Computed values

the gas-phase dissociative electron attachment e⁻ + TeOF2 → TeOF⁻ + F by PBE0-D3(BJ)//ωB97X-D3(BJ) (remark: not checked against measurements) -> thermodynamic energy threshold E$_{thr}$ at 0 K 2.07 eV
coherent epitaxial Re layer on clean ZrN(100), 3 monolayers by r2SCAN+rVV10 -> work function 4.35 eV, d$_{min}$ between first-ML atoms and substrate N 2.10 Å, Bader charge per atom in the first layer -0.19 e, absolute Hirshfeld spin moment per atom of the top layer 0.00 μ_B, d-band center of the top layer relative to the Fermi level -0.89 eV
disordered RuO$_2$ on Ru(0001) with an OH density of 3.8 nm⁻² (ruthenium native-oxide model), reaction H2 → H* + H*, in-plane cell area 1.57 nm² by rev-vdW-DF2//r2SCAN+rVV10 (remark: r2SCAN+rVV10 missed its lab check on barriers; its electronic state is in doubt; one patch of a glass that a learned potential made) -> activation energy E$_a$ referenced to the adsorbed state 0.05 eV, E$_{TS}$ relative to the separated reactants -0.10 eV
the gas-phase dissociative ionization e⁻ + Y(SMe)3 → Y(SMe)2 + SMe⁺ + 2 e⁻ by ωB97M-V//ωB97X-D3(BJ) (remark: not checked against measurements) -> thermodynamic energy threshold E$_{thr}$ at 0 K 13.07 eV
gas-phase ion-pair formation e⁻ + Mo(Me-amd) → Mo⁺ + Me-amd⁻ + e⁻, Me-amd: N,N'-dimethylacetamidinato by B2GP-PLYP-D3(BJ)//ωB97X-D3(BJ) (remark: not checked against measurements) -> thermodynamic energy threshold E$_{thr}$ at 0 K 8.09 eV
gas-phase dissociative electron attachment e⁻ + WOCl4(SMe2) → WOCl3(SMe2)⁻ + Cl by PBE0-D3(BJ)//ωB97X-D3(BJ) (remark: not checked against measurements) -> thermodynamic energy threshold E$_{thr}$ at 0 K 0.60 eV
interstitial Cu in 42% H a-SiC:H, q = 0, ensemble mean over amorphous models, lowest-energy site in each by DD-PBE0 on r2SCAN geometries (remark: not checked against measurements; the glass is a bond-switching model) -> solution energy relative to a free Cu atom -1.18 eV
GaN (P63mc), wurtzite structure, in biaxial tension in (10-10), equal strains in the plane, free along its normal by r²SCAN -> stored elastic energy when biaxially strained by 0.8% 1.7 meV/atom, stored elastic energy when biaxially strained by 2% 10.9 meV/atom, stored elastic energy when biaxially strained by 4% 42.9 meV/atom, stored elastic energy when biaxially strained by 6% 93.4 meV/atom, stored elastic energy when biaxially strained by 8% 160.1 meV/atom, stored elastic energy when biaxially strained by 10% 239.9 meV/atom